First-principles data

Q: What does r²SCAN give for KZnSb (P63/mmc)?
A: The crystallographic density D_x is 4.02 g/cm^3, the decomposition energy ΔE_d (compound minus competing phases) is -107 meV per atom and the cohesive energy of the solid is 2.15 eV per atom.